Computed values

[MACE-MPA-0+D3(BJ) (machine-learned potential)] PrSc3B4O12 (R32) (remark: without LO-TO splitting): highest optical phonon frequency at Γ = 1232 cm-1
[DFT (PBEsol)] Au₆HgSn (#166): atomic volume = 18.2 Å³ per atom
[DFT (LDA)] t-ZrO₂: calculated energy band gap = 3.96 eV [observed: band gap = 5.8 eV (tetragonal)]
[DFT (PBEsol)] LaCrGe2 (Cmcm): density of states N(E) averaged over approximately EF ± 0.2 eV = 0.632 states/eV per atom, spin polarisation near the Fermi level = -13.78 %, largest single-site spin moment (m_max) = 2.725 μB
[PBEsol0] PbCdSSe (R3m): calculated energy band gap = 2.57 eV
[hybrid DFT (HSE06)] ZrSnS4, sheet, -1% uniaxial strain in its plane, at right angles to a shortest lattice vector: calculated energy band gap = 1.18 eV
[DFT (LDA)] Pt2Ni2GeSi3 (Pm): density of states N(E) averaged over approximately EF ± 0.2 eV = 0.263 states/eV per atom
[DFT (PBEsol)] Fe₄Co (#69), [100], [010] shear strain component = +6.75%: spin polarisation near the Fermi level = 0.78 %, largest single-site spin moment (m_max) = 2.375 μB, strain energy Es = 18.36 meV/atom, shear stress = 8.402 GPa